Calculated properties

r2SCAN run on amorphous oxide of In and Ga in the atomic ratio 2:1, In atom (bonded to 6 O; 3.57 Å from the defect) at an O vacancy holding one H (charge +1; as H on metal; the missing O was bonded to 2 In and 1 Ga; nearest metals Ga at 1.9 Å, In at 2.0 Å, In at 2.1 Å, Ga at 3.4 Å and In at 3.6 Å) (remark: such values missed their lab check, which had only other elements; a learned potential made the glass; the sign means little, as η is near 1) finished: C_Q(¹¹⁵In) = -161 MHz, asymmetry parameter of the nuclear quadrupole interaction = 0.90
r2SCAN run on amorphous InGaZnO4 quenched at 270 K/ps, In atom (bonded to 6 O at 2.08 to 2.35 Å), melt-quench model no. 2, without defects (remark: such values missed their lab check, which had only other elements; a learned potential made the glass) finished: C_Q(¹¹⁵In) = 115 MHz, asymmetry parameter of the nuclear quadrupole interaction = 0.87
HSE06 on r²SCAN geometries run on In2O3 with an amorphous structure, In atom (bonded to 6 O; 3.68 Å from the defect) at interstitial H (charge -1; as a hydroxyl; nearest metals In at 2.6 Å, In at 2.7 Å, In at 3.0 Å, In at 3.1 Å and In at 3.2 Å) (remark: such values missed their lab check, which had only other elements; a learned potential made the glass; it may ionize in a larger cell; metals trap two of the electrons, and in HSE06 such forms are almost never as stable as charge +1; includes a lasting rearrangement of the glass; the sign means little, as η is near 1) finished: C_Q(¹¹⁵In) = 156 MHz
HSE06 on r²SCAN geometries run on amorphous multicomponent oxide with In, Ga and Zn cations in a mole ratio of 4:2:3, In atom (bonded to 5 O; 3.55 Å from the defect) at an O vacancy (charge 0; the missing O was bonded to 1 In, 1 Ga and 1 Zn; nearest metals Ga at 1.5 Å, In at 1.7 Å, Zn at 2.3 Å, In at 3.2 Å and Zn at 3.4 Å) (remark: such values missed their lab check, which had only other elements; a learned potential made the glass) finished: C_Q(¹¹⁵In) = 200 MHz
r2SCAN run on amorphous oxide of In and Ga in the atomic ratio 3:1, In atom (bonded to 6 O; to 7 O without the defect; 2.49 Å from the defect) at interstitial H (charge +1; as a hydroxyl; nearest metals Ga at 2.4 Å, In at 2.5 Å, Ga at 2.5 Å, In at 2.5 Å and In at 2.6 Å) (remark: such values missed their lab check, which had only other elements; a learned potential made the glass; the structure isn't a minimum in HSE06) finished: C_Q(¹¹⁵In) = -236 MHz, asymmetry parameter of the nuclear quadrupole interaction = 0.60
LAK on r²SCAN geometries run on amorphous multicomponent oxide with In, Ga and Zn cations in a mole ratio of 2:1:1, In atom (bonded to 6 O at 2.08 to 2.60 Å), melt-quench model no. 2, without defects (remark: such values missed their lab check, which had only other elements; a learned potential made the glass) finished: C_Q(¹¹⁵In) = 103 MHz
r2SCAN run on amorphous multicomponent oxide with In, Ga and Zn cations in a mole ratio of 4:1:1, In atom (bonded to 6 O; 2.48 Å from the defect) at interstitial H (charge -1; as H on metal; nearest metals Zn at 1.7 Å, In at 2.3 Å, In at 2.4 Å, In at 2.5 Å and In at 3.0 Å) (remark: such values missed their lab check, which had only other elements; a learned potential made the glass; usually not the lowest form at this charge; includes a lasting rearrangement of the glass) finished: C_Q(¹¹⁵In) = 195 MHz, asymmetry parameter of the nuclear quadrupole interaction = 0.52
LAK on r²SCAN geometries run on amorphous multicomponent oxide with In, Ga and Zn cations in a mole ratio of 3:1:2, In atom (bonded to 5 O at 2.07 to 2.32 Å), melt-quench model no. 3, without defects (remark: such values missed their lab check, which had only other elements; a learned potential made the glass) finished: C_Q(¹¹⁵In) = -225 MHz
LAK on r²SCAN geometries run on amorphous multicomponent oxide with In, Ga and Zn cations in a mole ratio of 10:1:1, In atom (bonded to 6 O; 3.82 Å from the defect) at an O vacancy (charge 0; the missing O was bonded to 4 In; nearest metals In at 1.9 Å, In at 2.1 Å, In at 2.3 Å, In at 2.3 Å and In at 3.4 Å) (remark: such values missed their lab check, which had only other elements; a learned potential made the glass; the sign means little, as η is near 1) finished: C_Q(¹¹⁵In) = -201 MHz
r²SCAN with semicore states run on amorphous multicomponent oxide with In, Ga and Zn cations in a mole ratio of 1:3:2, In atom (bonded to 6 O at 2.08 to 2.28 Å), melt-quench model no. 3, without defects (remark: such values missed their lab check, which had only other elements; a learned potential made the glass; the sign means little, as η is near 1) finished: C_Q(¹¹⁵In) = -171 MHz
HSE06 on r²SCAN geometries run on amorphous oxide of In and Ga in the atomic ratio 1:2, In atom (bonded to 5 O; 3.64 Å from the defect) at an O vacancy holding one H (charge +1; as H on metal; the missing O was bonded to 4 In; nearest metals In at 2.1 Å, In at 2.2 Å, In at 2.3 Å, Ga at 3.3 Å and In at 3.6 Å) (remark: such values missed their lab check, which had only other elements; a learned potential made the glass) finished: C_Q(¹¹⁵In) = 123 MHz
HSE06 on r²SCAN geometries run on amorphous oxide of In and Zn in the atomic ratio 1:1, In atom (bonded to 5 O; to 6 O without the defect; 2.73 Å from the defect) at an O vacancy (charge +2; the missing O was bonded to 4 In; nearest metals In at 1.8 Å, In at 2.3 Å, In at 2.7 Å, In at 2.7 Å and In at 3.4 Å) (remark: such values missed their lab check, which had only other elements; a learned potential made the glass; the structure isn't a minimum in HSE06; includes a lasting rearrangement of the glass) finished: C_Q(¹¹⁵In) = 317 MHz
r2SCAN run on amorphous oxide of In and Zn in the atomic ratio 2:1, In atom (bonded to 6 O; to 5 O without the defect; 2.68 Å from the defect) at interstitial H (charge -1; as a hydroxyl; nearest metals In at 2.6 Å, Zn at 2.7 Å, In at 2.7 Å, In at 2.7 Å and Zn at 2.8 Å) (remark: such values missed their lab check, which had only other elements; a learned potential made the glass; it may ionize in a larger cell; metals trap two of the electrons, and in HSE06 such forms are almost never as stable as charge +1) finished: C_Q(¹¹⁵In) = 158 MHz, asymmetry parameter of the nuclear quadrupole interaction = 0.56
LAK on r²SCAN geometries run on amorphous multicomponent oxide with In, Ga and Zn cations in a mole ratio of 5:1:6, In atom (bonded to 6 O; to 7 O without the defect; 3.96 Å from the defect) at an O vacancy holding one H (charge -1; as H on metal; the missing O was bonded to 1 In and 3 Zn; nearest metals Zn at 1.6 Å, Zn at 1.8 Å, In at 2.0 Å, Zn at 2.2 Å and Zn at 3.1 Å) (remark: such values missed their lab check, which had only other elements; a learned potential made the glass; it may ionize in a larger cell; metals trap two of the electrons, and in HSE06 such forms are almost never as stable as charge +1) finished: C_Q(¹¹⁵In) = 210 MHz
r2SCAN run on amorphous multicomponent oxide with In, Ga and Zn cations in a mole ratio of 2:1:2, In atom (bonded to 5 O; 3.85 Å from the defect) at an O vacancy (charge +2; the missing O was bonded to 3 In; nearest metals In at 2.5 Å, In at 2.5 Å, In at 2.5 Å, In at 3.3 Å and Zn at 3.4 Å) (remark: such values missed their lab check, which had only other elements; a learned potential made the glass; includes a lasting rearrangement of the glass) finished: C_Q(¹¹⁵In) = -283 MHz, asymmetry parameter of the nuclear quadrupole interaction = 0.79
LAK on r²SCAN geometries run on amorphous oxide of In and Zn in the atomic ratio 5:1, In atom (bonded to 4 O; 3.94 Å from the defect) at an O vacancy holding one H (charge +1; as H on metal; the missing O was bonded to 4 In and 1 Zn; nearest metals Zn at 1.9 Å, In at 2.4 Å, In at 2.6 Å, In at 2.8 Å and In at 2.8 Å) (remark: such values missed their lab check, which had only other elements; a learned potential made the glass) finished: C_Q(¹¹⁵In) = 311 MHz